We ran SevenNet-0 (machine-learned potential) on Sn3Ge (C2/m) (+0.75% uniaxial strain along [100]) (remark: doubtful: it relaxed to a cell whose proportions differ from the given one's by over 8%) and found that its energy relative to the unstrained cell is 0.407 meV/atom and its uniaxial stress, positive in tension is 0.666 GPa. We ran DFT (r2SCAN) on La₂LuAlO₆ (P4/mmm, no. 123) and found that its volume is 13 Å³ per atom. When Ba₂ZrSnO₆ (P4/mmm, no. 123) is calculated with DFT-PBE, the electron effective mass is 0.32 electron masses. We ran vdW-DF-cx on a sheet of MgI2 (+1.6% uniaxial strain in its plane, at right angles to a shortest lattice vector) and found that its ionization energy is 6.3 eV.